{"compound": "Zr3NbSe8", "space_group": "R-3m, No. 166", "method": "r²SCAN+DMFT at 600 K with a fixed double counting, paramagnetic", "paramagnet's gap by DMFT [eV]": 0.0, "mass enhancement by DMFT": 1.16, "electronic heat capacity coefficient γ by DMFT, per formula unit [mJ/(mol K²)]": 15.3, "largest instantaneous local moment along one axis by DMFT [μB]": 1.67, "paramagnet's largest lasting local moment along one axis by DMFT [μB]": 0.34}
{"compound": "Co2VO6", "space_group": "P-31m, No. 162", "system": "double counting: fixed, bands: pbesol, kelvin: 600", "method": "PBEsol+DMFT at 600 K with a fixed double counting, paramagnetic", "paramagnet's gap by DMFT [eV]": 0.0, "mass enhancement by DMFT": 1.47, "electronic heat capacity coefficient γ by DMFT, per formula unit [mJ/(mol K²)]": 41.8, "paramagnet's largest lasting local moment along one axis by DMFT [μB]": 0.36, "largest instantaneous local moment along one axis by DMFT [μB]": 1.52}